DFT results

crystal & space group & theory & remark & energy of mixing from Y6AlGaN2 and Y6AlGaC2 in the Fm-3m structure [meV/atom] \\
\hline
GaAlY$_{6}$CN & F$\bar{4}$3m, no. 216 & WC & doubtful: it includes the strain energy of another functional's geometry & -10.34 \\